Computed values

Calculations on the reaction Al-O-H* + SiMe3(NMe2) → Al-O-SiMe3* + HNMe2 (next cycle's ligand exchange; following O-H* + AlMe3 → O-AlMe2* + CH4 and then O-AlMe2* + H2O → O-AlMe(OH)* + CH4 and then O-AlMe(OH)* + H2O → O-Al(OH)2* + CH4; the grafted Al is bonded to one O and one OH of the surface) on α-cristobalite SiO2(101) at a hydroxyl coverage of 4.9 nm⁻² (one OH per silanol Si) (1.63 nm² surface cell) with r2SCAN+rVV10 (remark: the saddle covers only a later part of the step; the starting surface has a lower form) yield a TS bond length of the new H-N bond of 1.02 angstrom, a TS bond length of the new Si-O bond of 1.83 angstrom, a TS bond length of the new H-O bond of 1.05 angstrom, an interatomic O-H distance at the TS for the shorter of two bonds that break of 1.47 angstrom, an interatomic O-H distance at the TS for the longer of two bonds that break of 2.41 angstrom and a TS bond length of the scissile Si-N bond of 2.08 angstrom.